First-principles data

At the PBE0-D3(BJ) level, the gas-phase reaction BiPh3 → BiPh2 + Ph shows a R(Bi-C_LG) in the reactant, LG = leaving group of 2.240 Å, a total Wiberg-Mayer bond order to the leaving ligand of 0.90, a relaxed force constant of the bond that breaks of 192 N/m, a Bader charge of the leaving ligand in the reactant of -0.34 e and an electronic dissociation energy to unrelaxed fragments of 279 kJ mol⁻¹. At the PBE0-D3(BJ) level, the gas-phase reaction Bi(vinyl)Cl2 → BiCl2 + vinyl shows a R(Bi-C_LG) in the reactant, LG = leaving group of 2.219 Å, a total Wiberg-Mayer bond order to the leaving ligand of 0.91, a relaxed force constant of the bond that breaks of 194 N/m, a Bader charge of the leaving ligand in the reactant of -0.29 e and an electronic dissociation energy to unrelaxed fragments of 270 kJ mol⁻¹. According to PBE0-D3(BJ), the gas-phase reaction BiH2(nPr) → BiH2 + nPr has a R(Bi-C_LG) in the reactant, LG = leaving group of 2.261 Å, a total Wiberg-Mayer bond order to the leaving ligand of 0.95, a relaxed force constant of the bond that breaks of 173 N/m, a Bader charge of the leaving ligand in the reactant of -0.26 e and an electronic dissociation energy to unrelaxed fragments of 240 kJ mol⁻¹. At the PBE0-D3(BJ) level, the gas-phase reaction Bi(vinyl)3 → Bi(vinyl)2 + vinyl shows a R(Bi-C_LG) in the reactant, LG = leaving group of 2.235 Å, a total Wiberg-Mayer bond order to the leaving ligand of 0.91, a relaxed force constant of the bond that breaks of 187 N/m, a Bader charge of the leaving ligand in the reactant of -0.34 e and an electronic dissociation energy to unrelaxed fragments of 272 kJ mol⁻¹. According to PBE0-D3(BJ), the gas-phase reaction BiH2(vinyl) → BiH2 + vinyl has a R(Bi-C_LG) in the reactant, LG = leaving group of 2.228 Å, a total Wiberg-Mayer bond order to the leaving ligand of 0.94, a relaxed force constant of the bond that breaks of 197 N/m, a Bader charge of the leaving ligand in the reactant of -0.32 e and an electronic dissociation energy to unrelaxed fragments of 266 kJ mol⁻¹.